When LaPt2Ge (space group Pnma) is calculated with r2SCAN meta-GGA, the theoretical band gap is 0.00 eV. When Ba2Au2BiSb (space group P-6m2) is calculated with HSE06 hybrid DFT, the theoretical band gap is 0.00 eV. We ran r2SCAN meta-GGA on LuNiB4 (space group Pbam) and found that its theoretical band gap is 0.00 eV. We ran HSE06 hybrid DFT on CsTmSnCl6 (space group P312) (remark: 4f levels left out) and found that its theoretical band gap is 4.80 eV. When Sr3(SeO3)2Cl2 (space group C2) is calculated with HSE06 hybrid DFT, the theoretical band gap is 5.69 eV. When Mg2Zn2Ga7 (space group C2/m) is calculated with r2SCAN meta-GGA, the theoretical band gap is 0.00 eV. When MgGeP (space group P-3m1) is calculated with HSE06 hybrid DFT, the theoretical band gap is 0.00 eV. When C19H15NO3S (space group P-1) is calculated with r²SCAN+rVV10, the theoretical band gap is 1.87 eV. When EuPu2H8 (space group Immm) is calculated with HSE06 hybrid DFT, the theoretical band gap is 0.98 eV. We ran r2SCAN meta-GGA on SrAg2SnSi (space group I4mm) and found that its theoretical band gap is 0.00 eV. When V2Rh3Pt3 (space group P-6m2) is calculated with r2SCAN meta-GGA, the theoretical band gap is 0.00 eV. We ran HSE06 hybrid DFT on tin(II) oxide (SnO) (space group Cmce) and found that its theoretical band gap is 2.09 eV. Experiment gives SnO (P4/nmm) a band gap of 0.7 eV (indirect, approximate). We ran HSE06 hybrid DFT on KCdTiCl6 (space group C2/c) and found that its theoretical band gap is 2.84 eV. We ran r2SCAN meta-GGA on Nd3VO4Se3 (space group Pm) (remark: 4f levels left out) and found that its theoretical band gap is 0.76 eV. When Mn2ZnAl (space group P4/mmm) is calculated with r2SCAN meta-GGA, the theoretical band gap is 0.00 eV. When CsSrMn2Br8 (space group P-3) is calculated with HSE06 hybrid DFT, the theoretical band gap is 0.00 eV. When C14H8AuFeN7 (space group C2/m) is calculated with HSE06 hybrid DFT, the theoretical band gap is 2.86 eV. When BaAg3Sn (space group I4mm) is calculated with r2SCAN meta-GGA, the theoretical band gap is 0.00 eV. We ran HSE06 hybrid DFT on cobalt(IV) oxide (CoO2) (space group C2/m) and found that its theoretical band gap is 2.11 eV. When FeNb3Te6 (space group P6322) is calculated with r²SCAN+rVV10, the theoretical band gap is 0.00 eV. When C30H26F8N4O2 (space group P-1) is calculated with HSE06 hybrid DFT, the theoretical band gap is 4.17 eV. When C24H22N4O6 (space group P-1) is calculated with HSE06 hybrid DFT, the theoretical band gap is 2.66 eV. We ran r²SCAN+U+rVV10 on Cs3Rb3VI8 (space group R-3m) and found that its theoretical band gap is 2.94 eV. When CaBiTiO5 (space group P21/c) is calculated with HSE06 hybrid DFT, the theoretical band gap is 0.00 eV.